compound & symmetry & case & method & theoretical lowest direct bandgap [eV] \\
\hline
Cs2SrZn2Se4 & C2/m & (010) surface, 6.3 Å film & HSE06 & 1.430 \\
Cd2ZnS2Te & P3m1 & (11-20) surface, 4.1 Å film & HSE06 & 3.145 \\